Computed values

| Compound | Symmetry | Case | Method | Result |
|---|---|---|---|---|
| MnFe | Pm-3m | - | OFR2 | cell volume per atom 10.8 A^3/atom |
| Sc2SbS | R-3m | - | DFT-r2SCAN | density of states N(E) averaged over approximately E_F ± 0.4 eV 0.441 states/eV per atom |
| orthorhombic SnVO4 | #65 | 1/1 superlattice | WC | highest spin magnetic moment among all atomic sites 0.882 μ_B |
| NbMo4 | I4/m | - | SevenNet-0 (machine-learned potential) | formation energy from the elements -0.11 eV per atom |
| monoclinic Hg2Cd2Mg2S4TeSe | #8 | 1/1 superlattice | DFT-HSE06 | cell volume per atom 26.8 A^3/atom |
| ZrTiS4 | P2/m | - | rev-vdW-DF2 | formation energy from the elements -1.57 eV per atom |
| tetragonal ScLuSe4 | #99 | 1/1 superlattice | DFT-r2SCAN | ρ_calc 6.994 g cm⁻³; average nearest-neighbour interatomic distance 2.840 Å; cell parameter a 3.978 Å; cell length c 8.038 Å; average distance between Lu and its 9 nearest neighbours 2.954 Å; average distance between Sc and its 9 nearest neighbours 2.912 Å |
| UAuSn | P63/mmc | - | DFT-PBEsol | formation energy from the elements -0.19 eV per atom |